[DFT-r2SCAN] Ba2Pt4Ge3Bi in P-4m2: real part ε_1 of the complex permittivity for 633 nm light = -3.1, ε_2 at 633 nm = 21
[DFT-r2SCAN] YPd7Ga2 in I4/mmm: main component V_zz of the EFG tensor at Y = -1.21 ×10²¹ V/m², asymmetry parameter η of the Y EFG tensor = 0.00, main component V_zz of the EFG tensor at Ga = -0.70 ×10²¹ V/m², asymmetry parameter η of the Ga EFG tensor = 0.00, modulus of the gallium nuclear quadrupole coupling e²Qq/h = 2.91 MHz, frequency of the uppermost Ga NQR line = 1.45 MHz
[DFT-r2SCAN] Sr2Cu2Si in C2/c: single-crystal elastic constant C11 = 59.3 GPa, single-crystal elastic constant C12 = 20.5 GPa, single-crystal elastic constant C13 = 37.9 GPa, single-crystal elastic constant C22 = 78.9 GPa, single-crystal elastic constant C23 = 32.8 GPa, single-crystal elastic constant C33 = 84.3 GPa
[DFT-r2SCAN] hexagonal GdSi2: spectral extent of optical hyperbolicity = 0.00 eV, mean interband ε″ (800–2500 nm) = 60
[r2SCAN+rVV10 shifted to the HSE06 gap] CsCuNpTe3 in Cmcm: refractive index n along [100] at λ = 589 nm = 3.07, refractive index for 589 nm light polarised parallel to the b-axis = 2.63, real part of the refractive index for E ∥ c at 589 nm = 3.13
[r2SCAN+rVV10] C9H14Cl2OTi in P21: convex hull distance ΔE_hull = 184 meV per atom, cohesive energy (E_coh) = 4.51 eV per atom, density = 1.61 g/cm^3
[DFT-r2SCAN] La4MgAg in P4/mmm: average Bader charge of La = 0.52 e, average Bader charge of Mg = -0.65 e, average Bader charge of Ag = -1.43 e
[DFT-r2SCAN] LaPt3Au2 in P6/mmm: La 5d PDOS per atom integrated over occupied states = 1.9, occupied La 5d band center relative to the Fermi level = -3.68 eV, La 4f PDOS per atom integrated over occupied states = 0.2, occupied La 4f band center relative to the Fermi level = -2.61 eV, Pt 5d PDOS per atom integrated over occupied states = 9.1, occupied Pt 5d band center relative to the Fermi level = -3.03 eV